Simulation summary

2H-WS2 (P63/mmc) with Cl on 1.56% of the S sites (5.7×10²⁰ cm⁻³), bulk layered crystal, periodic array of neutral dopants, at the undoped r2SCAN+rVV10 lattice, no spin-orbit coupling; TASK on r2SCAN+rVV10 geometries (remark: not checked against measurements; its carriers are neither clearly free nor bound); host-core-aligned shift of the valence band maximum (VBM) with doping -0.024 eV; Bloch spectral weight of the VB edge 99 %; chlorine character of the valence band edge 0.2 %; minority-spin VBM minus majority-spin VBM 0.023 eV
ZnO (space group P63mc) with 1.39% Al occupancy of the Zn sites (5.9×10²⁰ Al atoms per cm³), periodic array of neutral dopants, at the undoped r2SCAN lattice, no spin-orbit coupling; TASK on r2SCAN geometries (remark: not checked against measurements); host-core-aligned shift of the valence band maximum (VBM) with doping -0.026 eV; Bloch spectral weight of the VB edge 96 %; aluminum character of the valence band edge 0.0 %; CBM shift upon doping, with host-core alignment -0.041 eV; conduction-band-edge spectral weight after doping 100 %; fraction of the conduction band edge state on aluminum 0.4 %